DFT results

amorphous SiO2 with 4.1 OH per nm², reaction [C2H3O2]* + HfCl4 → Cl* + [C2H3O2]HfCl3 at a full inhibitor layer of acetic acid (bound by AcOH + OH* → C2H3O2* + H2O; 3.4 per nm²), 1.45 nm² cell, gas at 10 Pa
functional: transition-state theory on optB88-vdW//r2SCAN+rVV10
remark: not checked against measurements; an unconfirmed saddle; one patch of a glass that a learned potential made; the separated products may be too high; the slab has a lower form; with estimated vibrations
log10 of net reaction events per site per second at 150 °C, disregarding competing reactions: -2.5
log10 of net reaction events per site per second at 250 °C, disregarding competing reactions: -0.2
log10 of net reaction events per site per second at 350 °C, disregarding competing reactions: -0.2

gas-phase reaction SiF3N(CH3)2 → SiF3NCH3 + CH3
functional: optB88-vdW//PBE0-D3(BJ)
reaction enthalpy at 298 K: 355.1 kJ mol⁻¹

bare amorphous InGaZnO4, Zr atom (bonded to 4 N, and to 2 O of the surface) of intact adsorbed Zr(NMe2)4, coverage 0.86 per nm²
functional: PBEsol ΔSCF on r2SCAN+rVV10 geometries
remark: not checked against measurements; one small patch, and a learned potential made the glass; partly dissociated, with a bond stretched by over 18%; less sure for a transition metal in a compound
core-level Zr 3d5/2 binding-energy shift (relative to Zr bonded to 4 N in gaseous Zr(NMe2)4): 2.08 eV

Ru(0001), with a quarter layer of O in hcp hollows (2×2), Si atom (bonded to N and 3 C) of intact adsorbed SiMe3(NEt2), coverage 0.99 per nm²
functional: RPBE ΔSCF on r2SCAN+rVV10 geometries
remark: its lab check passed, but had no case like this; the hole is probably overscreened in this small cell
Si 2p3/2 core-electron binding energy (CEBE) from EF on a scale anchored to one measured line: 100.50 eV

short-circuited SrRuO3/PbTiO3/SrRuO3 (001) capacitor with a tetragonal P4mm film and SrO-terminated electrodes, 17 cation planes thick, ending in TiO2, cubic perovskite SrRuO3 strained to fit the film, abrupt single-domain model, with Al in place of all the outermost cations at its top interface, polarized toward the top interface, reached by spontaneous reversal from the opposite polarity, at the interface that the polarization points toward
functional: r2SCAN+rVV10
remark: not checked against measurements; the film reconstructed here
Al(film)–O(electrode) contacts per unit interface area: 6.6 per nm²
minimum d(Al–O) across the interface (film Al, electrode O): 1.88 Å
mean interfacial bond length between film Al and electrode O: 1.88 Å
O(film)–Sr(electrode) contacts per unit interface area: 26.6 per nm²
minimum d(O–Sr) across the interface (film O, electrode Sr): 2.69 Å
mean interfacial bond length between film O and electrode Sr: 2.69 Å

C diffusion along the Σ9 (114)[1-10] symmetric tilt grain boundary in bcc W
functional: RPBE
remark: the same calculation in r2SCAN missed its lab check
activation energy for migration of interstitial C along [1-10]: 1.63 eV
activation energy for migration of interstitial C along [22-1]: 3.62 eV

Ta (Im-3m, #229), hydrogen atoms inserted at random interstitial positions, c = 6.0/100 per lattice site
functional: GGA-PBEsol
atomic RMSD from ideal lattice sites: 0.04 Å
largest principal strain against the perfect crystal at equal volume (in any cell, uncertain by up to 2 points): 0.3 %
mean number of tantalum neighbours around an interstitial: 4

an O vacancy in a stack of monoclinic HfO2(010) between TiN(001) electrodes with 3.7 more O per nm², 6.7 Å from the electrode's outer plane at interface 2, in the monoclinic HfO2, at a site bonded to 3 Hf, 9.4×10¹³ per cm²
functional: r²SCAN
remark: one site in one model; includes a wider rearrangement of the stack; a lone defect's would differ; not checked against measurements
ΔEf at the gate-electrode Fermi level, O2 molecules as reference: 5.72 eV
ΔE_scav for this O taking an inner N site of the electrode, with the N displaced towards or into the interface, negative if favorable: 6.65 eV
energy to transfer this site's O onto an already vacant N site of the electrode (negative if energetically favourable): 1.38 eV
energy to move O from this site to the nearer interface (negative if favorable): 3.37 eV